Simulation summary

rhombohedral NaRhO$_2$(10-14)/half-Heusler ZrCoBi(100) heterojunction
functional: r²SCAN+rVV10 with HSE06 band edges
valence band offset ΔE$_v$ (positive if lower in ZrCoBi): -0.43 eV
conduction band offset ΔE$_c$ (positive if lower in ZrCoBi): 1.52 eV

trigonal MgI$_2$(0001)/hexagonal MoS$_2$(0001) heterojunction
functional: r²SCAN+rVV10 with HSE06 band edges
valence band offset ΔE$_v$ (positive if lower in MoS$_2$): -1.05 eV
conduction band offset ΔE$_c$ (positive if lower in MoS$_2$): 1.64 eV